We ran DFT (PBEsol) on a neutral Mg-site vacancy (V$_\text{Mg}$) in MgIn$_2$HfO$_6$ [R3] (40-atom cell) and found that its net spin magnetisation per cell is 2 Bohr magnetons and its largest single-site spin moment (m$_{max}$) is 0.300 Bohr magnetons.
We ran DFT (r2SCAN) on a Se atom occupying an I lattice site (Se$_\text{I}$) (next to 2 Ga, 3 K and 1 Na) in K$_2$NaGaI$_4$ [P2/m] (12.5% Se) and found that its net spin magnetisation per cell is 1 Bohr magnetons and its largest single-site spin moment (m$_{max}$) is 0.265 Bohr magnetons.